| formula | symmetry | system | method | result |
|---|---|---|---|---|
| monoclinic BeCd2MgSe4 | Pm, monoclinic | - | DFT-r2SCAN | electron band mass 0.16 m0 |
| hexagonal MgPd2Hf | P63/mmc, hexagonal | - | PET-MAD-S 1.6 (machine-learned potential) | C44 29.07 GPa; ν (Hill average) 0.349; v_L (polycrystal) 4.159 km s⁻¹; isotropic aggregate V_S 2.002 km s⁻¹; Debye temperature Θ_D from the average sound velocity 258.1 K |
| Al3SeS | P2/m | - | DFT-PBEsol | DOS within ~0.2 eV of E_F 0.179 states/eV per atom; G_VRH 30.43 GPa; Young's modulus (Voigt–Reuss–Hill average) 73.79 GPa; ν (Hill average) 0.213; v_L (polycrystal) 5.016 km s⁻¹; isotropic aggregate V_S 3.031 km s⁻¹ |
| rhombohedral AgCaSCl | R-3m, rhombohedral | - | DFT (LDA) | atomic volume 21 Å³ per atom |
| cubic TiZn6O8 | Fm-3m, cubic | - | WC | atomic volume 10 Å³ per atom |
| MoBr6 | P-31m | at 1.5 GPa | DFT-r2SCAN | calculated band gap 0.3 eV |
| trigonal BiBaAsO6 | P312, trigonal | - | MACE-MPA-0 (machine-learned potential) | atomic volume 16 Å³ per atom |
| tetragonal NiPdGe | P4/nmm, tetragonal | +1.5% [110] uniaxial strain, lateral dimensions fixed | DFT-HSE06 | DOS within ~0.2 eV of E_F 0.134 states/eV per atom; energy difference ΔE with respect to the unstrained lattice 2.548 meV per atom; uniaxial stress (tension positive) 3.977 GPa |
| trigonal CuNiIr | P3m1, trigonal | at the lattice parameters of CoNiCu | optB88-vdW | calculated band gap 0.0 eV |
| orthorhombic PtCs2S2 | Immm, orthorhombic | - | DFT-PBEsol | hole effective mass m_h* harmonically averaged over directions 0.991 m0; G_VRH 17.60 GPa; Young's modulus (Voigt–Reuss–Hill average) 45.52 GPa; ν (Hill average) 0.293; v_L (polycrystal) 3.104 km s⁻¹ |
| monoclinic niobium(IV) selenide | C2/m, monoclinic | - | DFT (LDA) | DOS within ~0.4 eV of E_F 0.555 states/eV per atom |
| Ba2Sr2Mg4SiGe3 | I4mm | - | PET-OMat-S (machine-learned potential) | atomic volume 28 Å³ per atom |